{"formula": "Ti at the (11-21)[1-100] symmetric tilt grain boundary in hcp Ru", "case": "one solute atom per 0.84 nm²", "xc": "DFT-r2SCAN", "remark": "this method missed its lab check", "segregation energy from a substitutional site in bulk Ru (negative if bound) (most stable site) [eV]": -0.43}